First-principles data

HSE06 hybrid DFT predicts that tetragonal ZnAg2Cl4 (space group I-4) has a formation enthalpy of -0.92 eV per atom.

DFT-LDA gives rhombohedral Ba2STe (space group R3m) a formation enthalpy of -1.64 eV per atom.

HSE06 hybrid DFT predicts that rhombohedral PbK2Se2O8 (space group R-3m) has a formation enthalpy of -1.22 eV per atom.

r2SCAN meta-GGA gives Sn2Si5Ge (space group Pm) a formation enthalpy of 0.14 eV per atom.